Simulation summary

DFT (r2SCAN) gives Cu₁₃MnGe₃S₁₆ (space group P4̄3n) an atomic volume of 18 Å³/atom.
DFT (r2SCAN) predicts that TaRu3Ge2 (space group P4/mmm) has an atomic volume of 14 Å³/atom.
DFT (r2SCAN) predicts that LaNi3ZnAl (space group P2/m) has an atomic volume of 16 Å³/atom.
DFT (r2SCAN) gives La2InSi (space group Amm2) an atomic volume of 30 Å³/atom.